DFT results

When a surface Zn atom (bonded to 3 O, and to Cl of the adsorbate; 0.6 Å below the adsorbate-free surface's top heavy atom) beside intact adsorbed ZnCl2 on am-InGaZnO4 with a surface OH concentration of 6.9 per nm² (coverage 0.86 per nm²) is calculated with r²SCAN ΔSCF on r²SCAN+rVV10 geometries (remark: its lab check passed, but had no case like this; one small patch, and a learned potential made the glass; the surface is metastable, as it has a lower form; a bond of the surface opens), the zinc 2p3/2 core-electron binding energy shift (ΔCEBE) from the same level in the substrate is 0.69 eV, the initial-state part of BE(Zn 2p3/2) − BE(substrate Zn 2p3/2) is 0.33 eV and the final-state term of ΔEB(Zn 2p3/2) relative to the substrate peak is 0.36 eV.